Calculated properties

bixbyite indium oxide [Ia-3, No. 206], Hg at the In position (HgIn), charge 0, spin 1/2, on the In site with 6 O at a mean 2.19 Å, about C2 symmetry, nucleus: In with 6 O at 2.14 to 2.23 Å, 4.35 Å from the atom with the most spin, mean of 2 alike | DD-PBE0 on HSE06 geometries (remark: the isotropic part lacks core polarization) | A_iso(¹¹⁵In): -29.1 MHz | b(¹¹⁵In) (A∥ = a + 2b): -0.45 MHz